First-principles data

* Mn2Fe3F13 (space group Cmmm): r²SCAN+U K0 81 GPa